Compound; Case; Method; Remark; Result
aqueous cleavage of the Al-O bond of Al(OH)2(H2O)-OSi(OH)3 (a cluster model of a silicate of Al) by NH2OH (by its O); 3 additional explicit H₂O, etchant at 1 mol L⁻¹, path starting with binding of the new group at the metal center; PBE0-D3(BJ)/SMD//B3LYP-D4; "this method missed its lab check; the change with temperature is unreliable; the metal has fewer neighbors than in many solids, so may react far more easily than its film; the metal may hold too few waters; ωB97M-V's barriers on metals are below measured ones; forms with a further bridge, which can be much lower, were left out"; log₁₀(k_TST/s⁻¹) per bond (80 °C, [etchant] = 1 M) 4.1
HF-facilitated reaction of water with Si(OH)3-F that breaks the Si–F bond in aqueous solution; 3 additional explicit water molecules, 1 M etchant, associative mechanism; r2SCAN-D4/SMD//B3LYP-D4; this method missed its lab check; "free energy of the pre-reaction complex with respect to the isolated reactants at 25 °C 10.5 kJ mol⁻¹; first transition-state Gibbs energy referenced to infinitely separated reactants (silicon–oxygen bond formation and 3 hydrogen transfers, 25 °C) 44.8 kJ mol⁻¹; free energy ΔG of the reaction intermediate referenced to infinitely separated reactants (adduct, 25 °C) 40.9 kJ mol⁻¹; Gibbs free energy ΔG at 25 °C of the second transition state, in which the Si–F bond breaks and H is transferred, referenced to infinitely separated reactants 66.7 kJ mol⁻¹; free energy of the product complex with respect to the isolated reactants at 25 °C 31.3 kJ mol⁻¹"
gas-phase reaction Al(CH2CHCH2)(C2H5)2 → AlH(CH2CHCH2)(C2H5) + C2H4; -; PBE0-D3(BJ); "the same calculation in ωB97M-V missed its lab check on main-group barriers; a bond opens before this saddle, over an unknown barrier"; "activation enthalpy ΔH‡ at 298 K, one step 133.8 kJ mol⁻¹; S(TS) − S(reactants) at 298 K and 1 bar, single step -7 J/(mol K)"
m-ZrO2; F at the O position (FO), charge 0, spin 1/2, on the O site with 3 Zr at a mean 2.09 Å, about C1 symmetry, nucleus: Zr with 7 O at 2.07 to 2.29 Å, 3.32 Å from the atom with the most spin; r2SCAN on HSE06 geometries; not checked against measurements; e²qQ/h (⁹¹Zr) -21.7 MHz